HSE06-D3(BJ)//r2SCAN+rVV10 run on clean Si(001)-2×1 with its top two layers of Ge, neutral In atom on Si's site, surface supercell of 2.36 nm² (remark: r2SCAN+rVV10 missed its lab check; includes a rearrangement of the surface) finished: segregation energy from the ninth to the third atomic layer (under a dimer row), negative if favourable = -0.87 eV, layer-9-to-layer-4 segregation energy, beneath-dimer-row position, negative values favour segregation = -0.36 eV
PBE0-D3(BJ)//ωB97X-D3(BJ) run on dissociative ionization of gaseous BiO by electron impact to form Bi⁺ + O + 2 e⁻ (remark: not checked against measurements; an atom's spin-orbit lowering may be too small) finished: thermochemical threshold Eth(0 K) = 10.82 eV
PBEsol on rescaled r2SCAN geometries run on Cu (Fm3̄m), interstitial C paired with W substituting for Cu, periodic simulation cell of 108 sites (remark: not checked against measurements) finished: binding energy of the lowest-energy configuration found (positive = attractive) = 1.163 eV
DD-RSH-CAM run on inverse spinel Zn₂SnO₄ (P4₁22), Au on the Zn site, Wyckoff 4c, CN = 4 (O), d_avg = 1.99 Å (remark: spin-orbit coupling matters here, and is left out; less sure for a partly filled d or f shell; the host's gap may be too wide; this method missed its lab check) finished: donor level (1+/0) above Ev = 1.74 eV, donor level (1+/0) below Ec = 3.04 eV, acceptor level (0/1-) above Ev = 3.00 eV, acceptor level (0/1-) below Ec = 1.78 eV
DFT-PBEsol run on Ta₂N (P3̄m1), random substitution of nitrogen by sulfur, concentration 36% on the nitrogen sublattice, 12.1 per 100 sites overall finished: crystallographic density Dx = 14.7 g cm⁻³, volumetric strain with respect to the ideal crystal with an equal number of sites (error bar of at least 0.5 percentage points) = 9.3 %
scalar-relativistic r2SCAN run on isolated system of one neutral hydrogen atom and one neutral silicon atom, lowest state identified, spin-unrestricted SCF finished: net number of unpaired spins at a separation of 0.05 Å = 3, net number of unpaired spins at a separation of 0.07 Å = 3, net number of unpaired spins at a separation of 0.1 Å = 3, net number of unpaired spins at a separation of 0.125 Å = 3, net number of unpaired spins at a separation of 0.15 Å = 3, net number of unpaired spins at a separation of 0.2 Å = 3
PBEsol + Boltzmann transport with a constant relaxation time run on Zr₃As₂ (Pnma), r2SCAN-relaxed structure, b < c < a (remark: the same calculation in r2SCAN missed its lab check on Hall coefficients for a constant mean free path; a component's sign depends on the scattering that is assumed) finished: 295 K ordinary Hall coeff. (low field, B along a, − for electrons, + for holes) = -5.66 ×10⁻¹⁰ m³/C, ordinary RH (B ∥ b, B → 0, 295 K) = -28.9 ×10⁻¹⁰ m³/C, low-field ordinary Hall coeff. (295 K, B ∥ c, n-type negative) = 6.90 ×10⁻¹⁰ m³/C, direction-averaged ordinary low-field Hall coefficient RH at 295 K (negative for electrons) = -9.21 ×10⁻¹⁰ m³/C
HISS + one-dimensional multiphonon theory with HSE06 coupling run on InGaZnO₄ (P2/m), zinc–oxygen divacancy, ordered-cation model, O site with local environment Ga×2, Zn×2, mean 1.99 Å, N↑ − N↓ equivalent to 1 μB at q = +1 and 0 μB at q = 0 (remark: one charge is never the lowest (negative U); other routes probably dominate; depends on where the coupling is taken; such values missed their lab check badly, and real capture can be far faster) finished: direct non-radiative multiphonon capture cross-section for electrons at 300 K, defect initially in charge state +1 = 6.7e-20 cm²
PBE0-D3(BJ) on r2SCAN+rVV10 geometries run on non-crystalline SiC hydrogenated to 42 at.% H (cell formula Si₄₀C₄₄H₆₀), reaction Si-CH3 + HF → Si-F + CH4 of one molecule with one Si-CH3 bond, mean of representative bonds, n = 3 (remark: barely checked against measurements; the glass is a bond-switching model; probably about 0.2 eV too low, to judge by coupled cluster on molecules) finished: energy of the activated complex relative to the free gas and the bare glass = 1.78 eV, Ea (from the molecule's lowest state next to the bond) = 1.79 eV
DFT-HSE06 run on wurtzite GaN, B interstitial migration, path: the lowest for long-range travel within one plane, charge +1 (remark: not checked against measurements) finished: barrier height for migration = 1.35 eV
HSE06-D3(BJ)//r2SCAN+rVV10 run on a-Al₂O₃ (7.2 OH/nm²), inhibitor layer of iodoethane (bound by EtI + H* → C2H5* + HI), supercell area of 1.11 nm² (remark: r2SCAN+rVV10 missed its lab check on layers' densities and losses; one patch of a glass that a learned potential made; the full layer is unfavourable at 200 °C and 100 Pa; the slab has a lower form) finished: saturation packing density, limited by available sites or by a loss of over 0.6 eV in energy gain relative to the first molecule = 4.5 molecules per nm²
rev-vdW-DF2 on r2SCAN+rVV10 geometries run on hydrogenated amorphous silicon nitride (SiN:H) with 20% H (modelled as Si44N62H26), reaction Si-H + H2 → Si-H + H2 of one molecule with one Si-H bond, at one 1.47 Å bond picked for a low product, with the attacked Si bonded to 1 H and 3 N, and the leaving H to 1 Si (remark: barely checked against measurements; the glass is a bond-switching model; other bonds change too; probably about 0.2 eV too low, to judge by coupled cluster on molecules) finished: energy of the activated complex relative to the free gas and the bare glass = 2.42 eV, Ea (from the molecule's lowest state next to the bond) = 2.60 eV